an O vacancy near the interface of amorphous Al2O3 on amorphous InGa3Zn2O8, 2.3 Å into the amorphous InGa3Zn2O8 from interface 2, total charge +1, reaction: H in the O vacancy → the vacancy + H on a nearby anion by r2SCAN + transition-state theory with a kT/h prefactor (remark: one path at one site in one model; the products have a lower arrangement; not checked against measurements) => zero-point-corrected log10 of the reverse reaction rate in s⁻¹ at 125 °C 6.2, zero-point-corrected log10 of the reverse reaction rate in s⁻¹ at 400 °C 9.1